Compound, Space group, Theory, Remark, Energy of mixing from Bi4Se3 and Bi4S3 in the R-3m structure [meV/atom]
monoclinic Bi4S2Se, "C2/m, no. 12", PET-OMAD-S (machine-learned potential), doubtful: it includes the strain energy of another functional's geometry, 9.565